r2SCAN+rVV10 predicts that polar orthorhombic (space group No. 29) ZrO2 co-substituted with Gd (6.25% of cation sites) and Ce (3.12% of cation sites) plus compensating O-site vacancies (1.56% of O sites) (σ = 0, Zr29Gd2CeO63 SQS (one configuration), lowest path found for P reversal of 32 f.u., no constraint on the path) (remark: 4f levels left out) has a transition-state volume per cation of 34.64 Å3 and a theoretical band gap (at the transition state) of 2.19 eV.

LC-ωPBE-D3(BJ)/SMD//B3LYP-D4 with no outer waters gives the aqueous conversion of [Ru(C2H5O7P2)(OH)(H2O)3]⁻ (octahedral, doublet, ligand bound by 2 phosphoryl O, protonated at alcohol O and phosphoryl O) to [Ru(C2H6O7P2)(OH)2(H2O)2]⁻ (octahedral, doublet, ligand bound by 2 phosphoryl O, protonated at alcohol O and phosphoryl O ×2) (balanced by liquid water; ligand, in any protonation state: 1-hydroxyethane-1,1-diphosphonate) (remark: not checked against measurements) a standard Gibbs energy difference (products − reactants) at 25 °C of 0.3 kJ/mol.

HSE06-D3(BJ)//r2SCAN+rVV10 gives the etch step (*Si)2(*SiCl)SiCl → the surface without it + SiCl2(g) (SiCl2 leaving, with its neighbour's Cl; biaxially strained by -2%) on Si(100)-(2×1), with one Cl on each dimer atom (1.14 nm² cell) (remark: r2SCAN+rVV10 missed its lab check on desorption; for the first to leave a perfect terrace; the product is barely a minimum) a desorption energy of the gas-phase product of 0.63 eV.

r2SCAN+rVV10//PBE0-D3(BJ) predicts that the gas-phase reaction cyclo[C(CH3)CH2CH2CH2CH2CH] → cyclo[C(CH3)CHCH2CH2CH2CH] + H (remark: not checked against measurements) has a ΔH_298K of reaction of 329.0 kJ/mol.

transition-state theory on rev-vdW-DF2//r2SCAN+rVV10 gives tetrakis(dimethylamido)hafnium adsorbed on a full inhibitor layer of acetylacetone (enol) (bound by Hacac → C5H7O2* + ½ H2; 3.4 per nm²) on clean (100) surface of TiN (at a gas pressure of 10 Pa, in a 1.78 nm² simulation cell) (remark: not checked against measurements; its electronic state is in doubt; with estimated vibrations) a lg θeq for molecular adsorption at 250 °C, with no reactions considered of -10.4.

r2SCAN+rVV10//rev-vdW-DF2 predicts that CH3NH* dissociation to CH2NH* + H* at the (111) surface of rhodium (remark: the same calculation in rev-vdW-DF2 missed its lab check; the slab's lower magnetic state isn't used) has an activation energy from the adsorbed reactant of 0.55 eV.

r2SCAN on r2SCAN+rVV10 geometries predicts that a surface O atom (bonded to 3 Al, and to Hf of the adsorbate; 0.1 Å below the adsorbate-free surface's top heavy atom; one of 3 alike) beside the adsorbed product of the step Hf(NEtMe)4 → Hf(NEtMe)3* + NEtMe* on pristine α-Al2O3(0001) (coverage = 0.73/nm2) (remark: the product may have lower forms) has an atoms-in-molecules (AIM) charge on O in the ground state of -1.61 e, a net Bader charge of the core-ionized oxygen atom, core-hole charge included of -0.94 e and a difference between the highest and lowest initial-state O 1s shifts of like atoms of 0.35 eV.

HISS predicts that V_O in low-density a-InGaZnO4 (5.53 g/cm³) (simulation cell of 168 atoms, sample ID 2, Fermi level at the conduction band bottom, energies vs. ½O2) (remark: a learned potential made the glass; not checked against measurements) has a formation energy E^f[X^q] of the lowest-energy site, q = +2 of 4.08 eV and a formation energy E^f[X^q] of the lowest-energy site, q = 0 of 3.46 eV.

scalar-relativistic LDA gives an isolated pair of neutral P and Ge atoms (lowest electronic state found, classical scattering by the repulsive part of the potential, by centre-of-mass energy) (remark: not checked against measurements) a transport cross section at 100 eV of 3.21 Å², a transport cross section at 300 eV of 1.88 Å², a transport cross section at 1000 eV of 0.970 Å² and a transport cross section at 3000 eV of 0.454 Å².

harmonic transition-state theory on rev-vdW-DF2 predicts that the reaction Al(N(CH3)2)2(Me-amd)* → Al(N(CH3)2)2* + Me-amd* on Al/Ir-terminated IrAl(110) (Me-amd: N,N'-dimethylacetamidinate) (remark: this method missed its lab check on barriers) has a log10(k1/s⁻¹), forward step, T = 200 °C of 7.5, a log10(k1/s⁻¹), forward step, T = 300 °C of 8.5, a log10(k1/s⁻¹), forward step, T = 400 °C of 9.3, a log10 kb (s⁻¹ per site, unit coverages) at 300 °C of 4.3 and a reactive sticking coefficient at 300 °C (log10) of 0.0.

PBEsol on rescaled r2SCAN geometries predicts that a freestanding (001) thin film (t = 0.62 nm) of Ru2Si (space group Pnma) (10-atomic-layer slab, both surfaces Si-terminated, unrelaxed spacing of 0.24 Å to the subsurface Ru layer, T = 300 K, transport along [100]) (remark: not checked against measurements) has a ballistic conductance normalised to width of 5.15 G₀/nm, a conductance per unit cross-section in the ballistic limit of 0.651 ×10¹⁵ S/m², a ballistic conductance per unit area normalised by its bulk value of 1.26 and an electrical conductivity normalized to the bulk value for the same constant relaxation time of 1.51.

HSE06-D3(BJ)//r2SCAN+rVV10 with a ωB97M-V cluster correction gives the reaction Cl* + H* → HCl(g) (recombinative desorption) at two bonded surface atoms (Si-Cl and Ge-H) on otherwise H-covered Si(110) (1.25 nm² cell) (remark: r2SCAN+rVV10 missed its lab check on barriers) an activation barrier of 2.55 eV, a reverse barrier height with respect to the products in their adsorbed state of 0.13 eV and an Ea,overall incl. desorption (largest energy increase from any state to a later one) of 2.75 eV.

ωB97M-V without VV10//ωB97X-D3(BJ) predicts that gaseous HfCl2(OiPr) (name: dichloro(isopropoxo)hafnium) (remark: not checked against measurements) has an α_iso (static, electronic) of 17.3 Å3.

ωB97M-V//ωB97X-D3(BJ) gives gaseous CoMe(CO)2 (name: dicarbonyl(methyl)cobalt) (remark: spin-contaminated) a proportion of C 2p character in the vertically ionised molecular orbital of 54 %, a proportion of Co 3d character in the vertically ionised molecular orbital of 19 %, a proportion of Co 4s character in the vertically ionised molecular orbital of 10 %, a proportion of C 2s character in the vertically ionised molecular orbital of 8 %, a proportion of O 2p character in the vertically ionised molecular orbital of 4 % and a fraction of the vertically ionized orbital outside the occupied free-atom shells of 4 %.

r2SCAN+rVV10//rev-vdW-DF2 predicts that the sublimation Zn4(OCH2tBu)4(Et)4(s) → Zn4(OCH2tBu)4(Et)4(g) (P42/n molecular crystal with 2 formula units in the primitive unit cell) (remark: the same calculation in rev-vdW-DF2 missed its lab check on differences between like compounds) has an E_sub (no ZPE or thermal corrections) of 181.6 kJ/mol and a sublimation enthalpy ΔH_sub at 298 K of 179.8 kJ/mol.

DFT (PBEsol) gives a F interstitial defect in bcc Ta (minimum-energy geometry along the jump path) (remark: this method missed its lab check) a minimum principal component of the elastic dipole tensor (positive = expansive) of 10.6 eV, an intermediate eigenvalue of the elastic dipole tensor (positive for lattice expansion) of 10.6 eV and a P1 (elastic dipole principal values ordered P1 ≥ P2 ≥ P3, positive for dilatation of the crystal) of 17.3 eV.

CCSD(T)//ωB97X-D3(BJ) gives the gas-phase EI fragmentation TiOI2 + e⁻ → [TiI2]⁺ + O + 2e⁻ (remark: not checked against measurements; some of this molecule's thresholds have a large triples correction) a thermodynamic threshold (T = 0 K) of 14.58 eV.

r2SCAN+rVV10 gives the reaction O-[C5H15N2Si]* + Hf(NMe2)4 → O-Hf(NMe2)3* + [C5H15N2Si]NMe2 (Hf(NMe2)4 = tetrakis(dimethylamido)hafnium) at a full inhibitor layer of tris(dimethylamino)(methyl)silane (bound by SiMe(NMe2)3 + H* → SiC5H15N2* + C2H7N; 1.4 per nm²) on amorphous SiO2 with 4.1×10¹⁴ OH/cm² (1.45 nm² periodic slab model) (remark: not checked against measurements; one patch of a glass that a learned potential made; the separated products may be too high; the slab has a lower form) a reaction energy from the separated reactants to the separated products of -0.13 eV.

r2SCAN ΔSCF predicts that interstitial Li in β-Ga2O3 (space group C2/m) (charge +1, atom: Ga with 6 O at 1.88 to 2.13 Å and 1 Li at 2.30 Å, 2.3 Å from the defect) (remark: such values missed their lab check, which had only other elements) has a Ga 2p core-level shift relative to the same site in the perfect crystal of 0.64 eV, a Ga 2p XPS chemical shift vs. the mean of all gallium sites in the defect-free crystal of 0.59 eV, a Ga 2p initial-state CLS vs. the equivalent site in defect-free bulk of 0.69 eV and a ΔEB(Ga 2p) due to final-state effects (vs. the same site in the pristine host) of -0.05 eV.

ωB97X-D3(BJ) gives gaseous SiH2(OH)2 (name: dihydroxysilane) a center-to-ligand Si-H separation of 1.479 Å, a center-to-ligand Si-O separation of 1.646 Å, a θ_H-Si-H of 113 degrees, a smallest H–Si–O bond angle of 104 degrees, a ∠(H–Si–O)_max of 111 degrees and a θ_O-Si-O of 113 degrees.

LDA on r2SCAN geometries gives 1/2[1-10](111) slip in Ir3Ta (space group Pm-3m) (d = 2.25 Å between the atomic planes on either side of the cut) (remark: not checked against measurements) an unstable stacking fault energy γ_usf with relaxation only normal to the slip plane of 1888 mJ/m² and a GSFE at full slip (normal relaxation only) of 889 mJ/m².

r2SCAN+rVV10 gives wurtzite-type AlN with scandium substituted on 27.1% of the cation sites (zero pressure, one Al35Sc13N48 SQS) (remark: this method missed its lab check) an ε∞,⊥ of 4.83 and a high-frequency dielectric constant parallel to the c axis of 5.05.

RPBE//rev-vdW-DF2 predicts that IrAl3 (space group P63/mmc) has a formation energy from the elements of -0.65 eV/atom.

DD-r2SCAN gives a Te-on-O substitution in monoclinic ZrO2 (space group P21/c) (global-minimum configuration found for each charge state) (remark: the supercell may bias an open shell's anisotropy; not checked against measurements) a lowest principal value of the force dipole tensor at defect charge q = -1, Fermi level at the top of the valence band (positive when it dilates the crystal) of 8.7 eV, an intermediate principal double-force moment of the defect (elastic dipole, positive = expansive), charge -1, Fermi level at the top of the valence band of 20.5 eV and a largest principal value of the elastic dipole tensor in charge state -1 with the Fermi level at the VBM (positive for lattice expansion) of 39.2 eV.

a collision-limit estimate on ωB97M(2)//PBE0-D3(BJ) predicts that the gas-phase reaction GeCpMe3 → GeCpMe2 + Me (remark: not checked against measurements) has a log10 of an upper bound on the high-pressure rate constant in s⁻¹ at 200 °C of -18.7, a log10 of an upper bound on the high-pressure rate constant in s⁻¹ at 300 °C of -12.2 and a log10 of an upper bound on the high-pressure rate constant in s⁻¹ at 400 °C of -7.6.

HSE06 hybrid DFT gives a Zr-on-Hf substitution in m-HfO2 (charge state q = 0) a Zr–O distance (5th nearest O atom) of 2.17 Å, a bond-stretching force constant k between Zr and its 5th closest O atom of 3.4 eV/Å², a Zr–O distance (6th nearest O atom) of 2.24 Å, a bond-stretching force constant k between Zr and its 6th closest O atom of 1.4 eV/Å², a Zr–O distance (7th nearest O atom) of 2.25 Å and a bond-stretching force constant k between Zr and its 7th closest O atom of 0.0 eV/Å².

harmonic transition-state theory on rev-vdW-DF2 gives the reaction Ru(cymene)(chd)* → Ru(cyclo[CH2CHCHCHCHCH])(cymene)* + H* on Ru(0001) precovered with 5.7 NH per nm² (1.59 nm² cell, chd: 1,3-cyclohexadiene, cymene: p-cymene) (remark: this method missed its lab check on clean surfaces' barriers; may be too fast, as any rise to the separated fragments isn't counted) a log10(k1/s⁻¹), forward step, T = 200 °C of 4.9, a log10(k1/s⁻¹), forward step, T = 300 °C of 6.1 and a log10(k1/s⁻¹), forward step, T = 400 °C of 7.0.

harmonic transition-state theory on optB88-vdW//rev-vdW-DF2 predicts that the surface step SiI2OC(CH3)(CHC(CH3)(O))* → acac* + SiI2* on the Ni/Si-terminated NiSi(111) surface (acac: acetylacetonate) (remark: the same calculation in rev-vdW-DF2 missed its lab check on barriers; the surface itself rearranges; a bond is so stretched that an adsorbate may be little more than its pieces) has a log10 kb (s⁻¹ per site, unit coverages) at 300 °C of 4.1.

r2SCAN-D4/SMD//B3LYP-D4 gives the aqueous cleavage of the Ge-N bond of Ge(OH)3-NHGeH3 (a cluster model of germanium oxynitride) by HF (3 additional explicit water molecules, 1 M etchant, associative mechanism) (remark: this method missed its lab check) an effective activation Gibbs energy at 25 °C (maximum rise above the lowest preceding minimum, reactants included) of 41.5 kJ/mol and a log10 k (Eyring, per bond, k in s⁻¹, 25 °C, 1 M etchant) of 5.5.

PBE0-D3(BJ)//ωB97X-D3(BJ) predicts that Cl atom loss from gaseous MoH2Cl2 to form MoH2Cl (remark: not checked against measurements) has a bond cleavage energy at 0 K of 3.96 eV.

ωB97M-V//ωB97X-D3(BJ) predicts that the gas-phase conversion of Ti(CH3)Cl3 to Ti(SiH3)Cl3 via silylation by SiH4 with release of CH4 (remark: not checked against measurements) has a ΔH‡ (298 K, singlet path, vs. separated reactants) of 124.2 kJ/mol.

r2SCAN + T-matrix and Boltzmann transport predicts that a Mo-on-Si substitution in beta-SiC (defects of charge +2, ignoring scattering from mobile carriers) (remark: this method missed its lab check on dopants that give free carriers; the defect's scattering is probably a little low; may not be converged in the phonon mesh; rough, as it's largely extrapolated to long waves) has a lattice thermal conductivity at 300 K for a defect concentration of 1 × 10²¹ cm⁻³ of 75.5 W/m-K.